Simulation summary

## Cu1 N1 Zr3 (space group Cmcm, No. 63)
r2SCAN results
bulk modulus B0: 153 GPa

## Fe3Co (space group P4/mmm), (221) surface
r2SCAN results
work function: 4.2 eV

## Ag2 Ga2 S1 Se3 (space group C2, No. 5), start: HSE06
G0W0 from HSE06 results
smallest direct quasiparticle gap from G0W0 on top of HSE06: 1.99 eV
Eg^dir − Eg (HSE06+G0W0): 0.00 eV

## Cl1 K1
r2SCAN results
clamped-ion permittivity ε∞ computed with the r2SCAN functional: 2.25
experiment: electronic permittivity 2.13 (NaCl type)

## Ba4 Bi1 In1 O8 (space group Cmmm, No. 65)
HSE06 results
calculated smallest valence-to-conduction band separation at the same k-point: 2.87 eV
calculated band gap including spin-orbit coupling: 2.66 eV

## (110) Mg1 O4 S1 surface (space group Pnma, No. 62)
r2SCAN+rVV10 results
surface formation energy: 0.8 J m-2

## As1 Cl5 Rb2 (space group P21/c, No. 14)
r2SCAN+rVV10 results
mean atomic volume: 29 Å^3/atom

## O4 Ti1 V2 (space group P-1, No. 2)
r2SCAN+U results
maximum local magnetic moment: 1.77 μ_B
μ0M: 0.00 T
energy of the lowest non-ferromagnetic order relative to the ferromagnetic state: -69 meV per magnetic atom

## CaSeO4 (space group Pnma)
diffusion Monte Carlo on cohesion (with LDA's fixed nodes) results
E_coh (DMC): 4.36 eV/atom

## YCoNi (space group Imma), (031) surface
r2SCAN results
surface formation energy: 1.6 J m-2

## Co1 Rh2 Se4 (space group C2/m, No. 12)
r2SCAN results
modulus of rigidity: 42 GPa
Young's modulus of elasticity: 108 GPa

## Ba2 Se3 Zn1 (space group Pnma, No. 62)
G0W0 from r2SCAN (with r2SCAN's spin-orbit coupling added) results
calculated Eg^dir (G0W0+SOC): 3.10 eV
calculated G0W0+SOC direct–fundamental gap difference: 0.00 eV

## O9 Sb2 Sr3 Zn1 (space group P-3m1, No. 164)
r2SCAN results
bulk modulus B0: 151 GPa

## Ce1 Na1 Se2 (space group R-3m, No. 166)
r2SCAN+rVV10 results
bulk modulus B0: 39 GPa

## Al1 Co2 Ta1 (space group Fm-3m, No. 225)
r2SCAN results
mean atomic volume: 13 Å^3/atom

## MnNiRhSn (space group F-43m), (111) surface
r2SCAN results
surface formation energy: 1.5 J m-2

## MgInF5 (space group C2/c)
HSE06 results
calculated band-gap energy: 7.1 eV

## Co4 Fe3 Ge1 (space group P4/mmm, No. 123)
PBEsol+DMFT at 600 K with a fixed double counting, paramagnetic results
DMFT bandgap Eg in the PM phase: 0.0 eV
largest instantaneous local magnetic moment along one axis from DMFT: 2.76 μ_B
largest PM-state long-lived site magnetic moment along one axis calculated with DMFT: 2.54 μ_B

## Ga3 Hf1 (space group I4/mmm, No. 139)
r2SCAN results
E_form: -0.4 eV/atom

## Pt8 Zr1 (space group I4/mmm, No. 139)
r2SCAN results
mean atomic volume: 16 Å^3/atom

## Ca1 Mo2 O4 (space group Fd-3m, No. 227)
r2SCAN+U results
mean atomic volume: 14 Å^3/atom

## Cl1 O1 Tl3 (space group P63/mmc, No. 194)
HSE06 results
calculated smallest valence-to-conduction band separation at the same k-point: 1.99 eV

## K1 Mn1 O4 P1 (space group P-1, No. 2)
r2SCAN+U results
modulus of rigidity: 17 GPa
Young's modulus of elasticity: 44 GPa

## (11-1) As1 P3 Sn2 Zn2 surface (space group C2, No. 5)
r2SCAN results
surface formation energy: 0.8 J m-2

## Fe2 O1 Te3 Zn2 (space group P-4m2, No. 115)
r2SCAN results
ρ: 5.81 g/cm^3
energy relative to competing phases: 330 meV/atom
E_coh: 3.09 eV/atom

## (114) Co3 Ga2 Sn2 surface (space group Immm, No. 71)
r2SCAN results
surface formation energy: 1.1 J m-2

## zinc-blende InSb (space group F-43m), (110) surface
r2SCAN results
ionization energy: 4.7 eV
experiment: ionisation energy 4.77 eV (single crystal, (110) face, photoelectric threshold)

## Be2 Ge1 P4 Si1 (space group I-4, No. 82)
HSE06 results
calculated smallest valence-to-conduction band separation at the same k-point: 1.92 eV

## Ca2 O3 V1 (space group P-3m1, No. 164)
HSE06 results
mean atomic volume: 12 Å^3/atom

## MgNi2O3 (space group Immm)
r2SCAN results
E_form: -1.8 eV/atom

## B1 Ca2 F1 N2 (space group Pnma, No. 62)
HSE06 results
calculated smallest valence-to-conduction band separation at the same k-point: 4.13 eV

## (100) Ni6 Pr12 Tl1 surface (space group Im-3, No. 204), different cut, spin-unpolarized
r2SCAN results
work function: 3.1 eV